Simulation summary

InGa₄Bi(11-20) slab (P6/mmm), 7.1 Å slab by PET-OMat-S (machine-learned potential) => specific surface energy 0.32 J/m^2
La4Zn2In (R-3m), (0001) surface, 8.4 Å film by HSE06 (remark: doubtful: it includes the strain energy of another functional's geometry) => specific surface energy 0.71 J/m^2
MgAgCl₃(0 1 0) slab (P2₁/m), 13.0 Å slab by HISS => conduction band minimum below the vacuum level 2.90 eV
Sc2IrAg (Fm-3m) by PBEsol => volume 17.5 Å³ per atom
HfZr₂NbN₄ (P2/m), O substituting for N (next to 2 Hf, 1 Nb and 3 Zr), substituted fraction x = 1/16 by PBEsol => average DOS within approximately ±0.4 eV of the Fermi level 0.351 states/eV per atom
HfTiAuCu(1 1 0) slab (P4mm), 4.6 Å slab by LDA (remark: doubtful) => average DOS within approximately ±0.2 eV of the Fermi level 1.112 states/eV per atom
tetragonal SiS₂ (I-42d), Ga substituting for Si, substituted fraction x = 1/8 by mBEEF => largest local spin magnetic moment μ_spin 0.099 Bohr magnetons
Hg₃Zn₄Te₇ (P1), B substituting for Zn (site 2 of 4), substituted fraction x = 1/8 by HSE06 => calculated largest gap near E_F 0.705 eV, calculated highest occupied to lowest unoccupied eigenvalue gap 0.000 eV